Task: estimate the r²SCAN result for monoclinic B2 Ca1 O4 (C2/c).
Answer: shear modulus 40 GPa and E-modulus 104 GPa